DFT results

Task: estimate the r2SCAN + spin-orbit coupling result for Cr3Rh4Ir (space group I4/mmm).
Answer: magnetocrystalline anisotropy constant -3.61 MJ/m³ and magnetocrystalline energy -0.82 meV per magnetic atom

Task: estimate the r2SCAN meta-GGA result for LaCo2GaC (space group Cmcm).
Answer: La-5d N(E_F) per eV per La atom 0.41, La-4f N(E_F) per eV per La atom 0.060, Co-3d N(E_F) per eV per Co atom 0.99, Ga-4s N(E_F) per eV per Ga atom 0.020, Ga-4p N(E_F) per eV per Ga atom 0.24 and C-2p N(E_F) per eV per C atom 0.24

Q: What does r2SCAN meta-GGA give for SrIr4Ge6 (space group I-42m)?
A: The mean Bader effective charge Q_B of Sr is 1.40 e, the mean Bader effective charge Q_B of Ir is -0.89 e and the mean Bader effective charge Q_B of Ge is 0.36 e.

Q: What does r2SCAN meta-GGA give for Cu2FeGa (space group P4/mmm)?
A: The imaginary dielectric function ε_2 (interband only) at 0.5 eV is 46, the imaginary dielectric function ε_2 (interband only) at 0.75 eV is 41, the imaginary dielectric function ε_2 (interband only) at 1 eV is 29, the imaginary dielectric function ε_2 (interband only) at 1.25 eV is 28, the imaginary dielectric function ε_2 (interband only) at 1.5 eV is 37 and the imaginary dielectric function ε_2 (interband only) at 2 eV is 32.

Q: What does r2SCAN meta-GGA give for Mo10Si5P (space group I422)?
A: The first-neighbor distance r(Mo–Mo) is 2.44 Å, the Si–P nearest-neighbor distance is 2.44 Å and the Mo–Si nearest-neighbor distance is 2.52 Å.

Q: What does r2SCAN meta-GGA give for Mn2AgAu8 (space group C2/m)?
A: The per-atom electron population of the occupied Mn(3d) states is 5.4, the Mn 3d-band center vs. E_F (occupied states) is -3.62 eV, the per-atom electron population of the occupied Ag(4d) states is 9.9, the Ag 4d-band center vs. E_F (occupied states) is -4.57 eV, the per-atom electron population of the occupied Au(5d) states is 9.7 and the Au 5d-band center vs. E_F (occupied states) is -4.61 eV.

Task: estimate the r2SCAN+rVV10 result for Rb2ZnP2Se6 (space group P-1).
Answer: V_zz at the Zn nucleus 2.47 ×10²¹ V/m², (V_xx − V_yy)/V_zz at the Zn site 0.26, absolute value of the nuclear quadrupole coupling constant of zinc 7.29 MHz and highest pure quadrupole resonance frequency of zinc 2.16 MHz

Task: estimate the r2SCAN meta-GGA result for Ca2LaCu2GaO7 (space group P1).
Answer: linear pressure coefficient of E_g -5.4 meV/GPa, computed volume deformation potential of the band gap a_V 0.66 eV, computed direct-gap volume deformation potential a_V -0.51 eV, d ln M/d ln V 0.36 and modulus of hydrostatic compression 122 GPa